Computed values

GGA-PBEsol gives the (100) Ni2CeGe2 surface (space group I4/mmm, No. 139) (6.1 Å thick film) a surface formation energy of 1.70 J/m².
GGA-PBE gives the (001) Sn4Ni3 surface (space group C2/m, No. 12) (5.1 Å thick film) a surface formation energy of 0.81 J/m².
PET-MAD-S 1.6 (machine-learned potential) gives the (100) surface of Pt2GeSi (space group Pmn21) (3.7 Å film) a surface formation energy of 0.98 J/m².
r²SCAN gives the (11-20) aluminium oxide surface (space group R3m, No. 160) (6.0 Å thick film) a surface formation energy of 1.31 J/m². Experiment gives Al2O3 (phase not stated) a mean surface energy of 0.905 J/m² (polycrystal).
PBE+D4 gives the (11-20) InLiAsCl surface (space group R3m, No. 160) (6.3 Å thick film) (remark: doubtful: it includes the strain energy of another functional's geometry) a surface formation energy of 0.49 J/m².
revPBE gives the (100) surface of TaNiAl2 (space group I-4m2) (5.6 Å film) (remark: doubtful: it includes the strain energy of another functional's geometry) a surface formation energy of 1.94 J/m².
GGA-PBE gives the (11-20) VZrHfN3 surface (space group P3m1, No. 156) (4.7 Å thick film) (remark: doubtful) a surface formation energy of 2.44 J/m².
r²SCAN gives the (001) surface of RuRh (space group C2/m) (16.5 Å film) a surface formation energy of 2.74 J/m².
rev-vdW-DF2 predicts that the (11-20) W2TaN3 surface (space group P-6m2, No. 187) (7.3 Å thick film) (remark: doubtful: it includes the strain energy of another functional's geometry) has a surface formation energy of 2.43 J/m².
GGA-PBEsol predicts that the (100) ReSr2LiO6 surface (space group I4/m, No. 87) (5.5 Å thick film) has a surface formation energy of 1.01 J/m².
DFT-LDA predicts that the (010) Mo3W surface (space group Cmmm, No. 65) (11.1 Å thick film) (remark: doubtful: it includes the strain energy of another functional's geometry) has a surface formation energy of 3.29 J/m².
GGA-PBEsol gives the (110) ZnRu2Ge surface (space group P4/mmm, No. 123) (4.2 Å thick film) a surface formation energy of 1.96 J/m².